Formula; System; Method; Remark; Result
clean (110) facet of Cu; "reaction MoO2Cl2 → MoO2Cl* + Cl* at a full inhibitor layer of (dimethylamino)trimethylsilane (bound by SiMe3(NMe2) → SiC5H14N* + ½ H2; 1.9 per nm²), less one molecule per cell,, 1.08 nm² cell, gas at 10 Pa"; transition-state theory on rev-vdW-DF2//r2SCAN+rVV10; "not checked against measurements; an upper limit; with estimated vibrations"; "log10(net TOF / s⁻¹) at 250 °C, without competing reactions 4.2; log10(net TOF / s⁻¹) at 400 °C, without competing reactions 3.5; log10(net TOF / s⁻¹) at 550 °C, without competing reactions 0.5"
clean (110) facet of W; "reaction [C8H18O3P]H* + HfCl4 → [C8H18O3P]HfCl3* + HCl at a full inhibitor layer of octylphosphonic acid (bound by OctPO3H2 → PC8H18O3* + ½ H2; 5.4 per nm²), 1.48 nm² cell, gas at 10 Pa"; transition-state theory on r2SCAN+rVV10; "not checked against measurements; from a constrained structure, not a true saddle; the final products' energy is unknown; with estimated vibrations"; "log10(net TOF / s⁻¹) at 150 °C, without competing reactions -48.0; log10(net TOF / s⁻¹) at 250 °C, without competing reactions -39.1; log10(net TOF / s⁻¹) at 350 °C, without competing reactions -33.0"
OH-terminated monoclinic HfO₂(-111) (2.3 terminal and 2.3 bridging OH nm⁻²); "reaction C3H9OSi* + H* → C3H10OSi at a full inhibitor layer of (dimethylamino)trimethylsilane (bound by SiMe3(NMe2) + H* → SiC3H9* + C2H7N; 3.1 per nm²), 1.31 nm² cell"; transition-state theory on ωB97M-V//r2SCAN+rVV10; "r2SCAN+rVV10 missed its lab check on layers' densities and losses; a lower path may exist; the loss may only thin the layer"; "log10(net TOF / s⁻¹) at 150 °C, without competing reactions -4.6; log10(net TOF / s⁻¹) at 250 °C, without competing reactions -0.1; log10(net TOF / s⁻¹) at 350 °C, without competing reactions 3.0; log10(net TOF / s⁻¹) at 450 °C, without competing reactions 5.2"
pristine (100) surface of TiN; "reaction [C5HF6O2]* + MoO2Cl2 → Cl* + [C5HF6O2]MoO2Cl* at a full inhibitor layer of hexafluoroacetylacetone (enol) (bound by Hhfac → C5HO2F6* + ½ H2; 2.8 per nm²), less one molecule per cell,, 1.78 nm² cell, gas at 10 Pa"; transition-state theory on rev-vdW-DF2//r2SCAN+rVV10; "not checked against measurements; from a constrained structure, not a true saddle; in the adsorbed product the ligand only bridges to the surface; its electronic state is in doubt; no saddle was found; other bonds change too; with estimated vibrations"; "log10(net TOF / s⁻¹) at 250 °C, without competing reactions 4.2; log10(net TOF / s⁻¹) at 400 °C, without competing reactions 4.2; log10(net TOF / s⁻¹) at 550 °C, without competing reactions 4.1"
amorphous SiO2 with 4.1 OH per nm²; "reaction O-H* + Mo(MeCp)(CO)2(NO) → O-Mo(CO)2(NO)* + MeCpH (Mo(MeCp)(CO)2(NO) = dicarbonyl(methylcyclopentadienyl)(nitrosyl)molybdenum) at a full inhibitor layer of bis(dimethylamino)dimethylsilane (bound by SiMe2(NMe2)2 + H* → SiC4H12N* + C2H7N; 2.1 per nm²), less one molecule per cell,, 1.45 nm² cell, gas at 10 Pa"; transition-state theory on rev-vdW-DF2//r2SCAN+rVV10; "not checked against measurements; a higher saddle may lie on the way; an unconfirmed saddle; one patch of a glass that a learned potential made; the reference layer relaxed to a lower form; the slab has a lower form; with estimated vibrations"; "log10(net TOF / s⁻¹) at 150 °C, without competing reactions -16.6; log10(net TOF / s⁻¹) at 250 °C, without competing reactions -13.8; log10(net TOF / s⁻¹) at 350 °C, without competing reactions -11.9"